DFT results

1. NbPaO$_{5}$ in Pnma, No. 62, element: O: harmonic phonons in HSE06 (as a correction to r2SCAN's) root-mean-square displacement of O along one axis at 0 K by HSE06 0.0616 Å, root-mean-square displacement of O along one axis at 298 K by HSE06 0.094 Å
2. TiZr$_{2}$S$_{3}$Cl$_{3}$ in Pmmn, No. 59, wavelength: 633, thickness: 10: r2SCAN+rVV10, from the optical spectrum plasma energy of the free electrons 3.04 eV